(11-20) trigonal RuIrCo surface (space group P3m1), slab thickness = 3.9 Å by LDA -> net moment 0.4 μB per atom
rhombohedral ZnZrI6 (space group R3), neutral interstitial H (H_i), 32 atoms/cell by optB88-vdW -> calculated widest gap near the Fermi level 1.349 eV, calculated gap between filled and empty levels 0.000 eV
orthorhombic Ga3AlP4 (space group Pmm2), neutral P antisite on the Ga site (PGa) (site 2 of 2), 32-atom supercell, elemental reference states by PBE -> defect formation energy 2.7 eV
TaSiC2 (space group R3m), neutral Ta vacancy, 28-atom cell by LAK -> density of states within about 0.4 eV of the Fermi level 0.225 states/eV per atom
IrPtSi2 (space group Pmn21), (100) surface, 5.3 Å film by WC -> density of states within about 0.4 eV of the Fermi level 0.431 states/eV per atom
α-TiNBr, two-dimensional crystal, 2L by PET-OMat-S+D3(BJ) (machine-learned potential) -> cleavage energy 0.3 J/m²
monoclinic InGa2Al2As2P3 (space group Cm) by MACE-MPA-0 (machine-learned potential) -> longitudinal speed of sound in a polycrystal 5.703 km/s, transverse speed of sound in a polycrystal 3.079 km/s, elastic Debye temperature 360.4 K
(10-10) hexagonal InGaO3 surface (space group P63/mmc), slab thickness = 11.5 Å by HSE06 -> electron affinity 4.5 eV
trigonal Si2GeSn (space group P3m1), neutral vacancy on the Sn sublattice (VSn), 36-atom supercell, elemental reference states by optB88-vdW (remark: doubtful: it includes the strain energy of another functional's geometry) -> defect formation energy 1.8 eV
rock-salt TiN (space group Fm-3m), (001) surface, 8.4 Å film by PW91 -> density of states within about 0.2 eV of the Fermi level 0.524 states/eV per atom
monoclinic Sn2AuAg4In5 (space group Cm) by SCAN -> density of states within about 0.4 eV of the Fermi level 0.387 states/eV per atom
MoCoSi (space group F-43m) by WC -> largest spin moment on one atom 0.328 μB
Fe3CoPdNi (space group Amm2) by PBEsol -> density of states within about 0.2 eV of the Fermi level 0.858 states/eV per atom, spin polarisation near the Fermi level -53.03 %, largest spin moment on one atom 2.772 μB
W2MoTeS2Se3, two-dimensional crystal by r²SCAN (remark: doubtful) -> electron affinity 4.0 eV
trigonal TaWS3Se (space group P3m1), Sb substitutional on Se (SbSe), 1-in-4 replacement by r2SCAN+D3(BJ) -> lattice constant a 3.291 Å, lattice constant c 12.51 Å, mean distance from the doped site to its 3 nearest neighbours 2.771 Å, change in volume per atom 1.366 %
(11-20) rhombohedral CsCd4As3 surface (space group R-3m), slab thickness = 11.2 Å by r²SCAN -> mean distance to the nearest neighbour 2.792 Å, distance between the film's outermost nuclei 10.00 Å, shortest distance between two atoms 2.586 Å